DFT results

[DFT-HSE06] CoSi2 in I4/mcm, at 6 GPa: mean density of states in a window of roughly ±0.2 eV centred on EF = 0.234 states/eV per atom
[DFT (LDA)] AgCuSn2 in #123: volume per atom = 19.0 Å³/atom